Calculated properties

Crystal, Symmetry, Case, Method, Remark, Result, experiment
C₆Si₅Ta, Pm, -, BLYP, -, mean density of states in a window of roughly ±0.4 eV centred on E_F 0.212 states/eV per atom, -
AlAuP₂Pt₁₀, Pmmm, +2.25% biaxial strain in the (001) plane, PBE, doubtful, mean density of states in a window of roughly ±0.4 eV centred on E_F 0.438 states/eV per atom, -
Mo4AlC3, P63/mmc, +3% uniaxial strain along [11-20], revTPSS, -, mean density of states in a window of roughly ±0.4 eV centred on E_F 0.619 states/eV per atom, -
Si₈TaW₃, Cmmm, -, WC, "doubtful: the k-mesh, or the interpolation on it, may be too coarse", mean density of states in a window of roughly ±0.4 eV centred on E_F 0.234 states/eV per atom, -
covellite CuS, P6₃/mmc, +3.6% uniaxial strain along [0001], r²SCAN+D3(BJ), -, mean density of states in a window of roughly ±0.4 eV centred on E_F 0.281 states/eV per atom; strain energy 10.67 meV atom⁻¹; stress along the uniaxial loading direction (positive for tension) 5.787 GPa, -
IrNi7Ge2Si6, Pm, "+3% biaxial strain in the (001) plane, other dimensions held", PBE, -, mean density of states in a window of roughly ±0.4 eV centred on E_F 0.321 states/eV per atom; strain energy 25.77 meV atom⁻¹; average of the two in-plane principal stresses (tension taken as positive) 9.848 GPa, -
As₃B₄In₄Sb₅, Pmm2, +0.75% uniaxial strain along [100], PBEsol, -, mean density of states in a window of roughly ±0.4 eV centred on E_F 0.197 states/eV per atom; strain energy 0.093 meV atom⁻¹; stress along the uniaxial loading direction (positive for tension) 0.378 GPa, -
Cu₃I₂O₄Sr₂, I4/mmm, -, PBEsol, doubtful, mean density of states in a window of roughly ±0.4 eV centred on E_F 0.315 states/eV per atom; highest spin magnetic moment among all atomic sites 0.000 Bohr magnetons; spin polarisation near the Fermi level 11.56 %, -
Fe9Ga2Ge, I4/mmm, -, WC, -, mean density of states in a window of roughly ±0.4 eV centred on E_F 0.946 states/eV per atom; spin polarisation near the Fermi level -30.75 %; highest spin magnetic moment among all atomic sites 2.473 Bohr magnetons, -
ordered Hf₀.₅Zr₀.₅NbO₄, Pmm2, +1.5% biaxial strain in the (001) plane, PBE, "doubtful: the average over energy may be far from the value at the Fermi level itself, and can even change the other way", mean density of states in a window of roughly ±0.4 eV centred on E_F 0.506 states/eV per atom, -
IrMoO₅, Pmma, +2.4% shear strain between [001] and [010], PBEsol, -, mean density of states in a window of roughly ±0.4 eV centred on E_F 0.362 states/eV per atom; strain energy 1.396 meV atom⁻¹; shear stress 1.633 GPa, -
PRuZr, Pnma, -1% uniaxial strain along [001], PBEsol, -, mean density of states in a window of roughly ±0.4 eV centred on E_F 0.536 states/eV per atom; strain energy 1.341 meV atom⁻¹; stress along the uniaxial loading direction (positive for tension) -3.005 GPa, -
ordered Ti₂Mg₀.₅Zn₀.₅S₄, F-43m, -, PBEsol, -, mean density of states in a window of roughly ±0.4 eV centred on E_F 0.661 states/eV per atom, -
As₆SnTi₅, C2/m, -, AM05, -, mean density of states in a window of roughly ±0.4 eV centred on E_F 0.623 states/eV per atom, -
MoN₂Nb, Cm, "+2% biaxial strain in the (001) plane, other dimensions held", PBEsol, -, mean density of states in a window of roughly ±0.4 eV centred on E_F 0.395 states/eV per atom; strain energy 20.46 meV atom⁻¹; average of the two in-plane principal stresses (tension taken as positive) 15.97 GPa, -
CaCd₂, P6/mmm, -, optB88-vdW, -, mean density of states in a window of roughly ±0.4 eV centred on E_F 0.581 states/eV per atom; highest zone-center phonon frequency of the computed cell 179.3 cm⁻¹, -
B₄La₂Pt₃Ru₃, P6/mmm, "-3% biaxial strain in the (10-10) plane, other dimensions held", PBEsol, -, mean density of states in a window of roughly ±0.4 eV centred on E_F 0.419 states/eV per atom; strain energy 43.43 meV atom⁻¹; average of the two in-plane principal stresses (tension taken as positive) -17.93 GPa, -
L10 MnPt, -, -, revTPSS, "doubtful: the run may have ended in a false, metastable or unconverged electronic or spin state", mean density of states in a window of roughly ±0.4 eV centred on E_F 0.504 states/eV per atom; highest spin magnetic moment among all atomic sites 3.541 Bohr magnetons, "ordered moment 4.3 μB (for Mn, neutron diffraction)"
Si₁₁Sn, P3m1, -, PBEsol, -, mean density of states in a window of roughly ±0.4 eV centred on E_F 0.082 states/eV per atom, -
CoNiSb6, C2/m, +2% biaxial strain in the (001) plane, r²SCAN, doubtful, mean density of states in a window of roughly ±0.4 eV centred on E_F 0.402 states/eV per atom, -
Cu₃In₄Ni₅, P3m1, -, LAK, -, mean density of states in a window of roughly ±0.4 eV centred on E_F 0.514 states/eV per atom, -
C₂SiTaTi₂, P-6m2, +1.6% uniaxial strain along [11-20], PBEsol, -, mean density of states in a window of roughly ±0.4 eV centred on E_F 0.359 states/eV per atom, -
Se₅Te₃Ti₃W, P3m1, -, rVV10, -, mean density of states in a window of roughly ±0.4 eV centred on E_F 0.564 states/eV per atom, -
Co₆Nb₇ mu phase, -, +2% biaxial strain in the (0001) plane, PBE, -, mean density of states in a window of roughly ±0.4 eV centred on E_F 1.127 states/eV per atom; strain energy 11.63 meV atom⁻¹; average of the two in-plane principal stresses (tension taken as positive) 6.824 GPa, -
C₅Cr₂Hf₂Nb, R3m, no spin, PBEsol, -, mean density of states in a window of roughly ±0.4 eV centred on E_F 0.537 states/eV per atom, -
AlGe₂SbTe₅, P3m1, -, rVV10, -, mean density of states in a window of roughly ±0.4 eV centred on E_F 0.208 states/eV per atom, -
MnTe₂Zn, Pmmm, +2.25% biaxial strain in the (010) plane, optB88-vdW, -, mean density of states in a window of roughly ±0.4 eV centred on E_F 0.251 states/eV per atom; highest spin magnetic moment among all atomic sites 4.178 Bohr magnetons; strain energy 7.688 meV atom⁻¹; average of the two in-plane principal stresses (tension taken as positive) 2.158 GPa, -
P₂Pt, P-3m1, -, LDA, -, mean density of states in a window of roughly ±0.4 eV centred on E_F 0.381 states/eV per atom, -
B4Al4N5P3, Pm, -, RPBE, -, mean density of states in a window of roughly ±0.4 eV centred on E_F 0.138 states/eV per atom, -
Se₃W, P2₁/c, -, WC, -, mean density of states in a window of roughly ±0.4 eV centred on E_F 0.443 states/eV per atom, -
Hf₆N₈TaZr, Fmm2, +2% biaxial strain in the (100) plane, PBEsol, -, mean density of states in a window of roughly ±0.4 eV centred on E_F 0.288 states/eV per atom; strain energy 16.86 meV atom⁻¹; average of the two in-plane principal stresses (tension taken as positive) 11.75 GPa, -
ordered Ni₂Ge₀.₂₅Si₀.₇₅, Pm, -3.6% uniaxial strain along [001], PBE, -, mean density of states in a window of roughly ±0.4 eV centred on E_F 0.406 states/eV per atom; stress along the uniaxial loading direction (positive for tension) -7.738 GPa, -